Simulation summary

Formula  Symmetry  Theory  Result
KRhS2  P-3m1  PET-OMat-S (machine-learned potential)  elastic modulus C44 28.64 GPa; Hill-averaged Poisson ratio 0.267; aggregate compressional wave velocity VP 5.239 km s⁻¹; polycrystalline transverse sound velocity 2.953 km s⁻¹; Debye temperature derived from elastic moduli 356.6 K
AlGa₄PAs₄  #160  GFN1-xTB (tight binding)  elastic modulus C44 27.65 GPa; Hill-averaged Poisson ratio 0.277; empirical Vickers hardness estimate 4.669 GPa; aggregate compressional wave velocity VP 4.696 km s⁻¹; polycrystalline transverse sound velocity 2.608 km s⁻¹; Debye temperature derived from elastic moduli 303.0 K
Zn₃MgSeTe₃  #160  PET-MAD-S 1.6 (machine-learned potential)  elastic modulus C44 17.88 GPa; Hill-averaged Poisson ratio 0.303; aggregate compressional wave velocity VP 3.884 km s⁻¹; polycrystalline transverse sound velocity 2.065 km s⁻¹; Debye temperature derived from elastic moduli 226.1 K
AlCsC₂S₆  #148  SevenNet-0 (machine-learned potential)  elastic modulus C44 4.78 GPa; max. Γ phonon freq. (computed cell) 807.2 cm-1; Hill-averaged Poisson ratio 0.343; aggregate compressional wave velocity VP 3.685 km s⁻¹; polycrystalline transverse sound velocity 1.801 km s⁻¹; Debye temperature derived from elastic moduli 206.3 K
Sr₂TeF₂  #139  PET-MAD-S 1.6 (machine-learned potential)  elastic modulus C44 28.02 GPa; Hill-averaged Poisson ratio 0.242; aggregate compressional wave velocity VP 4.354 km s⁻¹; polycrystalline transverse sound velocity 2.542 km s⁻¹; Debye temperature derived from elastic moduli 296.3 K
SnNiSb  #166  PET-OMat-S (machine-learned potential)  elastic modulus C44 27.89 GPa; Hill-averaged Poisson ratio 0.398; aggregate compressional wave velocity VP 3.567 km s⁻¹; polycrystalline transverse sound velocity 1.470 km s⁻¹; Debye temperature derived from elastic moduli 178.7 K
ScGaAlN3  P3m1  PET-OMat-S (machine-learned potential)  elastic modulus C44 104.5 GPa; Hill-averaged Poisson ratio 0.255; aggregate compressional wave velocity VP 8.606 km s⁻¹; polycrystalline transverse sound velocity 4.935 km s⁻¹; Debye temperature derived from elastic moduli 759.7 K
Al₂InNAs₂  #156  GGA-PBEsol  elastic modulus C44 31.40 GPa; Hill-averaged Poisson ratio 0.303; empirical Vickers hardness estimate 5.651 GPa; aggregate compressional wave velocity VP 5.377 km s⁻¹; polycrystalline transverse sound velocity 2.859 km s⁻¹; Debye temperature derived from elastic moduli 349.8 K
GaZnHf₄C₂  #187  SevenNet-0 (machine-learned potential)  elastic modulus C44 45.76 GPa; Hill-averaged Poisson ratio 0.320; aggregate compressional wave velocity VP 4.115 km s⁻¹; polycrystalline transverse sound velocity 2.118 km s⁻¹; Debye temperature derived from elastic moduli 276.4 K
Sc₂Se₃  #166  PET-OMat-S+D3(BJ) (machine-learned potential)  elastic modulus C44 14.86 GPa; Hill-averaged Poisson ratio 0.246
ZnMg₂Ba₃  #123  PET-OMAD-S (machine-learned potential)  elastic modulus C44 16.43 GPa; Hill-averaged Poisson ratio 0.234; aggregate compressional wave velocity VP 2.943 km s⁻¹; polycrystalline transverse sound velocity 1.733 km s⁻¹; Debye temperature derived from elastic moduli 172.4 K
AgCa₂SrN  #123  PET-OMAD-S (machine-learned potential)  elastic modulus C44 21.93 GPa; Hill-averaged Poisson ratio 0.255; aggregate compressional wave velocity VP 4.522 km s⁻¹; polycrystalline transverse sound velocity 2.594 km s⁻¹; Debye temperature derived from elastic moduli 297.0 K
Mo₄W₂Nb₃  #164  MACE-MPA-0 (machine-learned potential)  elastic modulus C44 145.2 GPa; Hill-averaged Poisson ratio 0.341; aggregate compressional wave velocity VP 6.264 km s⁻¹; polycrystalline transverse sound velocity 3.080 km s⁻¹; Debye temperature derived from elastic moduli 404.1 K
LiInO2  I-42d  MACE-MPA-0 (machine-learned potential)  elastic modulus C44 43.21 GPa; max. Γ phonon freq. (computed cell) 564.6 cm-1; Hill-averaged Poisson ratio 0.329
Hf₂N₂Se  #194  PET-OMAD-S (machine-learned potential)  elastic modulus C44 81.76 GPa; Hill-averaged Poisson ratio 0.289; aggregate compressional wave velocity VP 5.061 km s⁻¹; polycrystalline transverse sound velocity 2.756 km s⁻¹; Debye temperature derived from elastic moduli 374.5 K
HfNb₃Ta₂C₆  #156  MACE-MPA-0 (machine-learned potential)  elastic modulus C44 223.8 GPa; Hill-averaged Poisson ratio 0.256; aggregate compressional wave velocity VP 7.500 km s⁻¹; polycrystalline transverse sound velocity 4.295 km s⁻¹; Debye temperature derived from elastic moduli 629.6 K
Al₄InPSb₄  #160  MACE-MPA-0 (machine-learned potential)  elastic modulus C44 20.55 GPa; Hill-averaged Poisson ratio 0.308; empirical Vickers hardness estimate 3.471 GPa; aggregate compressional wave velocity VP 4.413 km s⁻¹; polycrystalline transverse sound velocity 2.324 km s⁻¹; Debye temperature derived from elastic moduli 252.1 K
Hf₂GeAs₃  #115  SevenNet-0 (machine-learned potential)  elastic modulus C44 13.92 GPa; Hill-averaged Poisson ratio 0.390; aggregate compressional wave velocity VP 4.059 km s⁻¹; polycrystalline transverse sound velocity 1.726 km s⁻¹; Debye temperature derived from elastic moduli 217.8 K
Al₃CoTa₂  #166  MACE-MPA-0 (machine-learned potential)  elastic modulus C44 104.0 GPa; Hill-averaged Poisson ratio 0.259; aggregate compressional wave velocity VP 5.812 km s⁻¹; polycrystalline transverse sound velocity 3.313 km s⁻¹; Debye temperature derived from elastic moduli 446.4 K
Sr₂LiPO  #123  GGA-PBEsol  elastic modulus C44 42.93 GPa; Hill-averaged Poisson ratio 0.199; aggregate compressional wave velocity VP 5.636 km s⁻¹; polycrystalline transverse sound velocity 3.455 km s⁻¹; Debye temperature derived from elastic moduli 418.6 K
Ga7P5As2  R3m  PET-OMat-S (machine-learned potential)  elastic modulus C44 40.58 GPa; Hill-averaged Poisson ratio 0.234; empirical Vickers hardness estimate 6.904 GPa; aggregate compressional wave velocity VP 5.505 km s⁻¹; polycrystalline transverse sound velocity 3.246 km s⁻¹; Debye temperature derived from elastic moduli 384.1 K
Fr2AsCl5  I4mm  PET-MAD-S 1.6 (machine-learned potential)  elastic modulus C44 9.66 GPa; Hill-averaged Poisson ratio 0.223; aggregate compressional wave velocity VP 2.618 km s⁻¹; polycrystalline transverse sound velocity 1.563 km s⁻¹; Debye temperature derived from elastic moduli 158.0 K
AlAgMg₂  #194  EAM (force field)  elastic modulus C44 12.98 GPa; Hill-averaged Poisson ratio 0.375; aggregate compressional wave velocity VP 4.579 km s⁻¹; polycrystalline transverse sound velocity 2.045 km s⁻¹; Debye temperature derived from elastic moduli 249.0 K
Ti3RuRh2  P4/mmm  PET-OMat-S (machine-learned potential)  elastic modulus C44 60.61 GPa; Hill-averaged Poisson ratio 0.406; aggregate compressional wave velocity VP 5.304 km s⁻¹; polycrystalline transverse sound velocity 2.114 km s⁻¹; Debye temperature derived from elastic moduli 290.2 K